{"compound": "orthorhombic BiSbO₄", "space_group": "Cmmm", "system": "at 8 GPa", "method": "GGA-PBE", "maximum distance from O to its first-shell neighbors [Å]": 2.079, "volume change [%]": -5.095}
{"compound": "monoclinic WIr₃O₈", "space_group": "C2/m", "system": "(100) in-plane biaxial strain of -1.5%", "method": "GGA-PBEsol", "maximum distance from O to its first-shell neighbors [Å]": 2.042}
{"compound": "In8GeSiO16", "space_group": "P-1", "method": "GGA-PBEsol", "maximum distance from O to its first-shell neighbors [Å]": 2.300}
{"compound": "orthorhombic HfZrTi₂O₈", "space_group": "C222", "system": "uniaxial strain ε = +2% along [010]", "method": "GGA-PBEsol", "maximum distance from O to its first-shell neighbors [Å]": 2.179, "average transverse strain [%]": -0.625}
{"compound": "Pb2TiSnO6", "space_group": "Pmm2", "system": "+2.4% biaxial strain in the (001) plane", "method": "GGA-PBEsol", "maximum distance from O to its first-shell neighbors [Å]": 2.120, "lattice strain Δd/d_0 of the (001) planes [%]": -2.395}
{"compound": "WMoO6", "space_group": "Pm", "system": "-1.5% biaxial strain in the (001) plane", "method": "rVV10", "maximum distance from O to its first-shell neighbors [Å]": 1.950, "lattice strain Δd/d_0 of the (001) planes [%]": 2.458}
{"compound": "alpha-FeSO4", "space_group": "Cmcm", "method": "GGA-PBE", "maximum distance from O to its first-shell neighbors [Å]": 1.513}
{"compound": "monoclinic TiV₃O₈", "space_group": "P2/m", "system": "(001) in-plane biaxial strain of +1%", "method": "r²SCAN", "maximum distance from O to its first-shell neighbors [Å]": 2.005, "lattice strain Δd/d_0 of the (001) planes [%]": -1.226}
{"compound": "orthorhombic Si₂N₂O", "space_group": "Cmc2₁", "system": "(001) in-plane biaxial strain of -1.6%", "method": "GGA-PBEsol", "maximum distance from O to its first-shell neighbors [Å]": 1.627, "lattice strain Δd/d_0 of the (001) planes [%]": 0.315}
{"compound": "WTiO4", "space_group": "Cmmm", "system": "-2% biaxial strain in the (010) plane", "method": "GGA-PBE", "maximum distance from O to its first-shell neighbors [Å]": 2.027, "lattice strain Δd/d_0 of the (010) planes [%]": 0.814}
{"compound": "orthorhombic SrPbSiGeO₆", "space_group": "Pmmm", "system": "(001) in-plane biaxial strain of -1.5%", "method": "GGA-PBEsol", "maximum distance from O to its first-shell neighbors [Å]": 1.922, "lattice strain Δd/d_0 of the (001) planes [%]": 0.745}
{"compound": "SrPbGeO4", "space_group": "P212121", "method": "GGA-PBE", "maximum distance from O to its first-shell neighbors [Å]": 1.797}
{"compound": "IrMoO4", "space_group": "Cmmm", "method": "GGA-PBE", "remark": "not the ground state", "maximum distance from O to its first-shell neighbors [Å]": 2.031}
{"compound": "MgCdGa2Al2O8", "space_group": "Imm2", "system": "+2% uniaxial strain along [100]", "method": "r²SCAN", "maximum distance from O to its first-shell neighbors [Å]": 2.102, "average transverse strain [%]": -0.589}
{"compound": "orthorhombic HfGe₂NbO₈", "space_group": "C222", "method": "GGA-PBE", "maximum distance from O to its first-shell neighbors [Å]": 2.132}
{"compound": "CaIrO3", "space_group": "Cmcm", "method": "GGA-PBEsol", "maximum distance from O to its first-shell neighbors [Å]": 2.034}
{"compound": "orthorhombic W₂MoS₆O₃", "space_group": "Cmmm", "system": "at 1 GPa", "method": "GGA-PBEsol", "maximum distance from O to its first-shell neighbors [Å]": 1.881, "volume change [%]": -1.010}
{"compound": "monoclinic PdCo₂NiO₄", "space_group": "P2/m", "system": "(100) in-plane biaxial strain of -1.5%", "method": "GGA-PBE", "maximum distance from O to its first-shell neighbors [Å]": 1.956, "lattice strain Δd/d_0 of the (100) planes [%]": 1.446}
{"compound": "orthorhombic Ba₂CaTi₃O₉", "space_group": "Amm2", "system": "(001) in-plane biaxial strain of -0.75%", "method": "GGA-PBE", "maximum distance from O to its first-shell neighbors [Å]": 1.976, "lattice strain Δd/d_0 of the (001) planes [%]": 0.477}
{"compound": "monoclinic Pb₂Se₂VO₈Cl", "space_group": "P2₁", "system": "at 2 GPa", "method": "r²SCAN", "maximum distance from O to its first-shell neighbors [Å]": 1.966, "volume change [%]": -3.849}
{"compound": "alpha-Cd₃TeO₆", "system": "(010) in-plane biaxial strain of +3%", "method": "GGA-PBEsol", "maximum distance from O to its first-shell neighbors [Å]": 1.977, "lattice strain Δd/d_0 of the (010) planes [%]": -2.646}
{"compound": "orthorhombic TiSiO₄", "space_group": "Cmmm", "system": "uniaxial strain ε = +1.5% along [001]", "method": "GGA-PBEsol", "maximum distance from O to its first-shell neighbors [Å]": 1.986, "average transverse strain [%]": -0.457}
{"compound": "monoclinic In₂GeSiO₇", "space_group": "Cm", "system": "uniaxial strain ε = -0.75% along [100]", "method": "GGA-PBEsol", "maximum distance from O to its first-shell neighbors [Å]": 1.763, "average transverse strain [%]": 0.249}
{"compound": "InGaScAlO6", "space_group": "Cm", "system": "+1.2% biaxial strain in the (001) plane", "method": "GGA-PBEsol", "maximum distance from O to its first-shell neighbors [Å]": 2.088, "lattice strain Δd/d_0 of the (001) planes [%]": -0.758}